formula & space group & case & theory & remark & result \\
\hline
hexagonal Cu6SnZn & P-6m2, hexagonal & - & r2SCAN & - & ΔH_f 0.0 eV/atom \\
hexagonal Bi2Ca2ORa2 & P63/mmc, hexagonal & - & r²SCAN+rVV10 & - & density 6.45 g/cc; decomposition energy (negative if stable) 116 meV atom⁻¹; cohesive energy E_c 3.84 eV/atom \\
orthorhombic F6KLaPb & Imm2, orthorhombic & element: F, temperature: 800, vacancies: 0 & PET-MAD corrected by r²SCAN, by classical dynamics & the mean slope of a curved Arrhenius plot & Arrhenius barrier E_act for F diffusion in the ideal crystal, by MD with a DFT-corrected force field 0.40 eV \\
Na5GdMo4O16 & I41/a & - & r2SCAN & the magnetic order is undecided & largest atomic magnetic moment 6.89 μ_B; saturation magnetization 0.22 T \\
orthorhombic B2CoDyRu2 (010) & Cmmm, orthorhombic & - & RPBE & - & DFT-RPBE adsorption energy E_ads of N -1.55 eV \\
Si: silicon with 4 C added, structure eb903f & - & - & r2SCAN & - & relative energy (starting structure = 0) 0.49 eV \\
tetragonal GeIrLa (001) & P4/nmm, tetragonal & - & r2SCAN & - & E_vac − E_F 2.2 eV \\
HoRhZn & Pnma & (210) surface & RPBE & - & RPBE dissociative adsorption energy of CH4 (adjacent fragments) 0.41 eV \\
trigonal MgO9Sr3Ta2 & P-3c1, trigonal & - & r2SCAN & - & volume per atom 13 Å3/atom \\
Na6Li14Si5O20 & P1 & interstitial O & r2SCAN & - & single-atom oxygen binding energy in the host 0.10 eV; volume change on inserting one O atom 8.2 Å3; change in total magnetization of the cell upon insertion of one O atom 0.00 μ_B \\
monoclinic Sb3SiSr4Zn2 (100) & Cm, monoclinic & - & PET-MAD (on structures that it relaxed, not DFT) & - & E_a(NH3(g) dissociative adsorption, MLIP//MLIP) 0.35 eV; NH3 dissociation barrier from the adsorbed state, with energies and relaxed structures from a machine-learned interatomic potential 1.06 eV \\
WS2 doped to 10^15.3 cm⁻³ with arsenic, grown at 675 °C in 10^−0.5 bar of hydrogen with the anion chemical potential a fraction 0.6 of the way from the anion-poor to the anion-rich limit, and subsequently annealed at 650 °C & - & - & VASP (PBEsol with hybrid band edges) & hydrogen from H2 or its compound with the anion, whichever gives it the lower chemical potential; in holes, at the solubility limit & log10 of the doping limit per cubic centimeter 15.76 \\
cubic AcPt3S4 & Pm-3n, cubic & - & r²SCAN+rVV10 & - & volume per atom 19 Å3/atom \\
tetragonal Ga2Se2Te & I41md, tetragonal & - & HSE06+D3 & - & ΔH_f -0.6 eV/atom \\
Ba2Pd6Sb & C2/m & (001) surface, another cut & r2SCAN & - & surface energy 0.8 J/m^2 \\
cubic AlLiPtTi (110) & F-43m, cubic & - & r²SCAN+rVV10 & - & surface energy 2.3 J/m^2 \\